DFT results

At the rev-vdW-DF2 level, the band of the bend of OH bonded to Si (mixed with the Si-O stretch of OH bonded to Si; motion of the slab's own bonds; one mode per cell) at the reacting site before the step O-H* + RuCp2 → O-Ru(C5H5)* + CpH on OH-terminated α-cristobalite SiO2(101) with 4.9 single Si-OH groups per nm² (supercell cross-section 1.6 nm²) (remark: such values missed their lab check in r2SCAN+rVV10) shows a harmonic wavenumber of 976 cm^-1.